First-principles data

fluorite CaF2, defect pair of a sodium-on-calcium substitution and an oxygen-on-fluorine substitution (Na_Ca–O_F), charge state +2 / DFT (r2SCAN) (remark: such values missed their lab check, which had only other elements; HSE06 may give another structure) / initial-state F 1s binding-energy shift from the perfect crystal (one atom 3.4 Å from the defect's centre, the lower in value of 2 sorts there) 0.71 eV / initial-state F 1s binding-energy shift from the perfect crystal (one atom 3.4 Å from the defect's centre, the higher in value of 2 sorts there) 1.27 eV / initial-state Ca 2p binding-energy shift from the perfect crystal (one atom 3.5 Å from the defect's centre) 0.77 eV / initial-state F 1s binding-energy shift from the perfect crystal (mean over 2 atoms 3.6 Å from the defect's centre) 1.09 eV / initial-state Ca 2p binding-energy shift from the perfect crystal (one atom 4.0 Å from the defect's centre) 1.13 eV / initial-state F 1s binding-energy shift from the perfect crystal (mean over 2 atoms 4.0 Å from the defect's centre) 1.14 eV